rev-vdW-DF2 run on reaction HCl* + O* → OH* + Cl* on Si/Ti-terminated C54-TiSi2(131) (axes a < b < c) (remark: a reactant or product has no intact minimum) finished: length of the breaking Cl-H bond in the transition state = 1.48 angstrom, length of the forming H-O bond in the transition state = 1.29 angstrom, ν‡ (magnitude of the imaginary frequency, fixed slab) = 363 cm^-1, q_Bader(ads) at the TS = -1.51 e